r²SCAN predicts that FGe3Sr5 (I4/mcm) has a density of states at the Fermi energy of 0.44 per eV per atom.

r2SCAN+rVV10 gives Br2Se2Zr (P-1) an average net Bader charge per Zr atom of 2.05 e, an average net Bader charge per Se atom of -0.41 e and an average net Bader charge per Br atom of -0.61 e.

r²SCAN predicts that Ca2Cu4Si3Zn (P-4m2) has a Drude plasma energy ħΩ_p of 5.60 eV, an rms Fermi velocity ⟨v_F²⟩^(1/2) of 7.06 ×10⁵ m/s, a product of resistivity and mean free path of 12.1 ×10⁻¹⁶ Ω m², a minimum plasma frequency of 5.39 eV, a Drude plasma energy (maximum over directions) of 5.70 eV and a ρλ along the most favorable axis of 11.0 ×10⁻¹⁶ Ω m².

r²SCAN predicts that ordered ZrSb0.25As0.25P0.5 (P-6m2) has a bulk elastic modulus of 128 GPa.

r²SCAN gives Y2PtGa3 (Cm) a 44 component of the elastic stiffness tensor in Voigt notation of 59.4 GPa, a 55 component of the elastic stiffness tensor in Voigt notation of 50.9 GPa, a 66 component of the elastic stiffness tensor in Voigt notation of 63.1 GPa, a 15 component of the elastic stiffness tensor in Voigt notation of 0.7 GPa, a 25 component of the elastic stiffness tensor in Voigt notation of 16.4 GPa and a 35 component of the elastic stiffness tensor in Voigt notation of 6.3 GPa.

r²SCAN gives Ni8Si2Zn (C2/m) an average volume per atom of 10.8 Å^3/atom.

r2SCAN+rVV10 shifted to the HSE06 gap gives C5H7Cl2N5O (Pnma) a long-wavelength refractive index of 1.76, a high-frequency relative permittivity of 3.11, a refractive index at 589 nm of 1.80, a birefringence in the long-wavelength limit of 0.366, a birefringence (λ = 589 nm) of 0.407 and an Abbe value of 26.

r2SCAN+rVV10 gives CrPt2Se6 (C2/m) a Pt 5d partial density of states at the Fermi level per eV per Pt atom of 0.16, a Cr 3d partial density of states at the Fermi level per eV per Cr atom of 0.28 and a Se 4p partial density of states at the Fermi level per eV per Se atom of 0.48.

r²SCAN predicts that RhSbS (Pca21) has a 44 component of the elastic stiffness tensor in Voigt notation of 68.3 GPa, a 55 component of the elastic stiffness tensor in Voigt notation of 65.8 GPa and a 66 component of the elastic stiffness tensor in Voigt notation of 69.9 GPa.

r²SCAN predicts that AuCu5La6 (Immm) has a perceptual lightness L* of 78, a CIELAB red-green coordinate a* of -6, a b* value of 4 and a colour coordinate C* (CIELAB) of 7.

r²SCAN predicts that BiCo5Y12 (Immm) has an average net Bader charge per Co atom of -2.13 e and an average net Bader charge per Bi atom of -2.03 e.

r²SCAN gives LaAl4 (I4/mmm) a ρλ along the worst axis of 15.2 ×10⁻¹⁶ Ω m².